Task: estimate the r2SCAN meta-GGA result for Mo$_{3}$PdPtN (#198).
Answer: mean net atomic charge of Mo from Bader analysis 1.01 e, mean net atomic charge of Pd from Bader analysis -0.53 e, mean net atomic charge of Pt from Bader analysis -1.00 e and mean net atomic charge of N from Bader analysis -1.49 e

Task: estimate the r2SCAN meta-GGA result for La3Cu9Ga2 (Immm).
Answer: mean net atomic charge of La from Bader analysis 1.44 e, mean net atomic charge of Cu from Bader analysis -0.46 e and mean net atomic charge of Ga from Bader analysis -0.09 e

Q: What does r2SCAN+rVV10 give for CsBaVTe4 (P21/m)?
A: The mean net atomic charge of Cs from Bader analysis is 0.79 e, the mean net atomic charge of Ba from Bader analysis is 1.41 e, the mean net atomic charge of V from Bader analysis is 1.15 e and the mean net atomic charge of Te from Bader analysis is -0.84 e.

Task: estimate the r2SCAN meta-GGA result for Sr$_{2}$MgPtO$_{6}$ (#225).
Answer: mean net atomic charge of Sr from Bader analysis 1.64 e, mean net atomic charge of Mg from Bader analysis 1.77 e, mean net atomic charge of Pt from Bader analysis 1.99 e and mean net atomic charge of O from Bader analysis -1.17 e

Q: What does r2SCAN meta-GGA give for CaRuGa$_{4}$ (#51)?
A: The mean net atomic charge of Ca from Bader analysis is 1.36 e, the mean net atomic charge of Ru from Bader analysis is -1.04 e and the mean net atomic charge of Ga from Bader analysis is -0.08 e.

Task: estimate the r2SCAN+rVV10 result for Cs3Ce3SnSe8 (R-3m).
Answer: mean net atomic charge of Cs from Bader analysis 0.79 e, mean net atomic charge of Ce from Bader analysis 1.84 e, mean net atomic charge of Sn from Bader analysis 1.21 e and mean net atomic charge of Se from Bader analysis -1.14 e

Q: What does r2SCAN+rVV10 give for CsSmCdTe$_{3}$ (#63)?
A: The mean net atomic charge of Cs from Bader analysis is 0.79 e, the mean net atomic charge of Sm from Bader analysis is 1.78 e, the mean net atomic charge of Cd from Bader analysis is 0.48 e and the mean net atomic charge of Te from Bader analysis is -1.01 e.

Task: estimate the r2SCAN+rVV10 result for MnGaSe$_{3}$ (#12).
Answer: mean net atomic charge of Mn from Bader analysis 1.15 e, mean net atomic charge of Ga from Bader analysis 1.05 e and mean net atomic charge of Se from Bader analysis -0.73 e